Simulation summary

Q: What does r2SCAN meta-GGA give for the (001) Ti3Cu2Al4 surface (C2/m) (20.3 Å film)?
A: The density of states within about 0.2 eV of the Fermi energy is 0.549 states/eV per atom.

Task: estimate the r2SCAN meta-GGA result for UBi2O6 (P-3m1).
Answer: mean atomic volume 13.9 Å^3/atom

Task: estimate the HISS result for the (110) Sc2ZrPd surface (P4/mmm) (7.0 Å film).
Answer: work function φ 3.37 eV

Task: estimate the WC result for wurtzite silicon carbide.
Answer: calculated widest gap in the density of states around EF 2.133 eV and calculated energy separation between the highest filled and lowest empty states 2.133 eV
In the lab, it shows a band gap of 3.3 eV (2H).

Q: What does r2SCAN meta-GGA give for the (11-20) Sc3HfC2S2 surface (P3m1) (5.1 Å film)?
A: The avg. NN distance rNN is 2.270 Å, the film thickness measured between the outermost atomic centers is 4.085 Å and the closest atom–atom distance is 2.131 Å.

Q: What does PET-OMAD-S (machine-learned potential) give for WRh8 (I4/mmm)?
A: The heat of formation is -0.15 eV/atom.

Task: estimate the LC-ωPBE result for Mo_Ga (site 2 of 2) in CaGa4O7 (C2/c) (1 in 16) (remark: doubtful: differences from other cells or methods may come from unequal k-meshes, smearings or other settings).
Answer: largest single-site spin moment (m_max) 0.626 μ_B

Q: What does r2SCAN meta-GGA give for V5Al2C3 (R-3m)?
A: The lattice constant a is 2.896 Å and the c-axis length is 46.45 Å.